Calculated properties

Within r²SCAN, TaCrSi4 (C2/m) is found to have an interband ε2 (3 eV) of 18 and an interband ε2 (5 eV) of 27.

SrRh2SnBi (P4/nmm) was studied in r²SCAN, where its width of hyperbolic range equals 0.00 eV and its mean interband ε2 from 800 to 2500 nm equals 32.

Within r²SCAN, MgHf2Ru5B2 (#127) is found to have a unscreened plasma energy of free electrons of 3.60 eV, a least unscreened plasma energy over polarisations of 2.71 eV, a lowest plasmon of 22.07 eV, a sunlight absorbed by an opaque piece of 44 %, a daylight through a 10 nm film of 28 % and a width of hyperbolic range of 0.00 eV.

BaMg2Au3 (#63) was studied in r²SCAN, where its resistivity times mean free path along worst axis equals 28.1 ×10⁻¹⁶ Ω m².